Calculated properties

According to r2SCAN, Y₄CoGa [C2/c] has a formation energy of -0.2 eV/atom.
According to r2SCAN+rVV10, C12H13Cl3N4O [P-1] has a formation energy of -0.1 eV/atom.
At the r2SCAN+U level, Cu₂MnCl₄ [Cmmm] shows a formation energy of -1.0 eV/atom.
At the r2SCAN level, NiIr₃Zn₄ [I4/mmm] shows a formation energy of -0.2 eV/atom.
At the r2SCAN level, Ti2TaNb8 [C2/m] shows a formation energy of 0.0 eV/atom.
According to r2SCAN+U+rVV10, TlVI₄ [P-1] has a formation energy of -0.6 eV/atom.
At the r2SCAN level, SrCu2P2 [I4/mmm] shows a formation energy of -0.6 eV/atom.
According to r2SCAN+U, Mn₂(SO₄)₃ (manganese(III) sulfate) [R-3] has a formation energy of -1.7 eV/atom. Experiment gives Mn2(SO4)3 (phase not stated) a formation enthalpy of -635 kcal/mol (298 K).
At the r2SCAN level, YPt₄Al₃ [R-3m] shows a formation energy of -1.2 eV/atom.
At the r2SCAN+rVV10 level, Tl3Sr2PaS6 [C2/m] shows a formation energy of -1.6 eV/atom.
According to r2SCAN+rVV10, CsRbOsO₄ [I-4] has a formation energy of -1.5 eV/atom.
According to r2SCAN+rVV10, Cs₃RuCl₆ [C2/m] has a formation energy of -1.7 eV/atom.
According to r2SCAN+rVV10, C₇H₁₄NNaO₉P₂ [P-1] has a formation energy of -0.9 eV/atom.
According to r2SCAN, CsAc(HF₂)₂F₂ [C2/c] has a formation energy of -3.1 eV/atom.
At the r2SCAN+rVV10 level, Tl₃MgPu₂S₆ [C2/m] shows a formation energy of -1.4 eV/atom.
At the r2SCAN+U level, SrCo₂SbF₈ [P-1] shows a formation energy of -2.5 eV/atom.